[r²SCAN] B1 MgSe: largest principal value of the r2SCAN BTE lattice thermal conductivity tensor at 300 K = 10.68 W/(m·K)
[r²SCAN] Mo2Si (I4/mcm): crystal density = 8.44 g/cc, formation energy with respect to competing phases = 61 meV/atom, cohesive energy of the solid = 5.62 eV atom⁻¹, D(EF) = 0.72 per eV per atom
[r²SCAN] CsRbHfWO9B2 (Pna2_1): V/N = 13.8 Å³ per atom
[Boltzmann equation in PET-MAD, on a structure that the potential relaxed and DFT didn't] MgZn2O3 (magnesium zinc oxide) (Imm2), temperature: 300: mean lattice thermal conductivity κL at 300 K (BTE, machine learning potential) = 35.46 W/(m·K), lattice thermal conductivity along the most conductive direction at 300 K from the Boltzmann transport equation with a machine-learned potential = 39.82 W/(m·K), lowest principal lattice thermal conductivity (LTC) at 300 K from a phonon BTE calculation with a machine learning potential (MLP) = 32.41 W/(m·K), κL anisotropy (max/min) at 300 K from the phonon BTE with an ML potential = 1.23, Tr(κL)/3 of the isotope-pure crystal at 300 K from the phonon Boltzmann equation with an ML interatomic potential = 38.30 W/(m·K), MLIP-BTE average phonon linewidth normalized by frequency at 300 K = 0.92 %